MgHg3S4 (space group P-43m), Li on Mg's site, in the growth that favours it most / r2SCAN+rVV10 with HSE06 band edges (remark: further charges may be stable) / formation energy at the VBM for charge state +1 0.32 eV / formation energy at the VBM for charge state -1 1.05 eV
bixbyite In2O3 (space group Ia-3), C on O's site next to a vacancy of O / PBE0 (remark: the host may rearrange around C_O–v_O(+4)) / binding energy of the complex for (C_O–Va_O)^•••• formed from C_O^•• + Va_O^•• (energy cost of separating the pair) -0.12 eV
Ca5MgTe6 (space group C2/m), tellurium-site fluorine (F_Te), site 4i at 0.26 0 0.74, in the growth that favours it most / r2SCAN+rVV10 with HSE06 band edges / formation energy at the VBM for charge state +1 0.31 eV / formation energy at the VBM for charge state 0 2.40 eV / formation energy at the VBM for charge state -1 4.57 eV
ordered GeSe0.875S0.125 (space group P-1), germanium-site cobalt (Co_Ge), site 2i at 0.33 0.73 0.63, in the growth that favours it most / r2SCAN+rVV10 with HSE06 band edges / formation energy (EF = Eg/2) 1.47 eV
bixbyite yttrium(III) oxide, yttrium-site sodium (Na_Y), site 8a at 0 0 0 / r2SCAN with HSE06 band edges (remark: further charges may be stable) / (1−/2−) CTL above the VBM 1.52 eV / (1−/2−) CTL below the CBM 4.13 eV
rutile ruthenium oxide, dilute Se dopant / r²SCAN (remark: it replaces Ru) / enthalpy of dissolution per solute atom at saturation 1.36 eV / volume difference relative to the pure host 0.6 Å³ per solute atom
Ca2TiO4 (space group I4/mmm), (001) surface, ending in O over Ca / r²SCAN / direction-averaged surface stress (tensile positive) 0.8 N/m
ordered ScSe0.75S0.25 (space group Cmmm), (201) facet, top layer Sc, then Sc2Se3S / r²SCAN / direction-averaged surface stress (tensile positive) 2.5 N/m
wurtzite GaN (space group P63mc), Al on Ga's site next to interstitial Ga / HSE (remark: Al_Ga–Ga_i(+3) has rearranged away from the named sites; shallow levels aren't counted) / maximum stable charge 3 e
C16H16CdN6O8 (space group P-1) / r2SCAN+rVV10 / centre-to-centre layer separation in the crystal 5.47 angstrom / closest interlayer contact distance 2.24 angstrom
YRuO4 (space group P2_1/c), (10-1) facet, top layer Y, then RuO, from the bulk band edges / r²SCAN / electron affinity χ 4.52 eV
ordered Mg0.2Cd0.8Te (space group R3m), vacant magnesium site (Va_Mg), in the growth that favours it most / r2SCAN+rVV10 with HSE06 band edges / formation energy (EF = Eg/2) 1.31 eV